Simulation summary

Ba5Ag in P4/mmm, (101) surface, 8.1 Å film by r2SCAN => mean nearest-neighbour distance 3.628 Å, film thickness t from the outermost nuclear positions 8.149 Å, minimum interatomic distance 2.769 Å
Nb2CoSi2 in C2/m, (010) surface, 5.5 Å film by r2SCAN => mean nearest-neighbour distance 2.361 Å, film thickness t from the outermost nuclear positions 4.060 Å, minimum interatomic distance 2.117 Å
tetragonal Mg4ZnSn3 in P4/mmm, (110) facet, 4.5 Å film by r2SCAN => mean nearest-neighbour distance 2.932 Å, film thickness t from the outermost nuclear positions 2.637 Å, minimum interatomic distance 2.691 Å
orthorhombic HgZnSeTe in Pmn2_1, (010) facet, 8.7 Å film by r2SCAN => mean nearest-neighbour distance 2.573 Å, film thickness t from the outermost nuclear positions 6.801 Å, minimum interatomic distance 2.530 Å
tetragonal HfTi2V2N5 in I4/mmm, (110) facet, 8.5 Å film by r2SCAN => mean nearest-neighbour distance 2.030 Å, film thickness t from the outermost nuclear positions 6.613 Å, minimum interatomic distance 1.965 Å
monoclinic Au2Pd3Sn2 in C2/m, (001) facet, 13.1 Å film by r2SCAN => mean nearest-neighbour distance 2.721 Å, film thickness t from the outermost nuclear positions 11.47 Å, minimum interatomic distance 2.687 Å
tetragonal Ba4Mg3Ag in P4/mmm, (110) facet, 14.8 Å film by r2SCAN => mean nearest-neighbour distance 3.584 Å, film thickness t from the outermost nuclear positions 12.51 Å, minimum interatomic distance 3.356 Å
orthorhombic HfCoAs in Pnma, (100) facet, 9.6 Å film by r2SCAN => mean nearest-neighbour distance 2.419 Å, film thickness t from the outermost nuclear positions 9.359 Å, minimum interatomic distance 2.244 Å